DFT results

crystal & space group & functional & lowest optical-branch frequency at the BZ center (negative for an imaginary mode) [1/cm] \\
\hline
BaTaO3 & Pm-3m, #221 & MACE-MPA-0 (machine-learned potential) & 107.7 \\